Calculations on rhombohedral Y5Sc3S8 in R-3m with r²SCAN yield a ρλ along the worst axis of 11.0 ×10⁻¹⁶ Ω m².